Calculated properties

crystal & symmetry & functional & remark & E$_{form}$ [eV/atom] \\
\hline
tetragonal Li$_{2}$CdSiS$_{4}$ & No. 82 & MS-PBEl & doubtful: it includes the strain energy of another functional's geometry & -1.0 \\
monoclinic Hg$_{3}$Zn$_{3}$Se$_{2}$S$_{2}$Te$_{2}$ & No. 8 & PET-OMat-S (machine-learned potential) & - & -0.4 \\